V on Al's site in α-Al2O3 (R-3c) (neutral, 2 unpaired electrons, averaged over directions) was studied in HSE06 (partly with r2SCAN force constants) + T-matrix and Boltzmann transport (remark: the same calculation in r2SCAN missed its lab check; leaves out scattering by the defect's spin or reorientation), where its lattice thermal conductivity κ_L (300 K, 1e17 defects/cm³) equals 37.3 W m-1 K-1, its κ_ph (T = 300 K, n_def = 1 × 10¹⁸ cm⁻³) equals 37.3 W m-1 K-1, its lattice thermal conductivity (LTC) with 1 × 10^19 defects/cm^3 at T = 300 K equals 37.0 W m-1 K-1, its phonon thermal conductivity at 300 K and a defect density of 1 × 10²⁰ cm⁻³ equals 34.6 W m-1 K-1 and its phononic thermal conductivity at 300 K with 1 × 10²¹ defects per cubic centimetre equals 24.9 W m-1 K-1.